DFT results

With HSE06 on r2SCAN geometries, we obtain for a Ga atom (with a share of the trapped electrons; neighbours O at 1.86, 1.86 and 1.93 Å; nearest metal In at 2.65 Å; 1.8 Å from the defect) at an O vacancy (charge 0; the missing O was bonded to 2 In and 1 Ga; nearest metals Ga at 1.8 Å, In at 1.8 Å, In at 2.7 Å, Ga at 2.9 Å and Zn at 3.3 Å) in low-density a-InGaZnO₄ model with ρ = 5.53 g·cm⁻³ (remark: such values missed their lab check; a learned potential made the glass) a nuclear quadrupole coupling constant C_Q of ⁷¹Ga of 12.6 MHz and an EFG asymmetry parameter η of 0.53.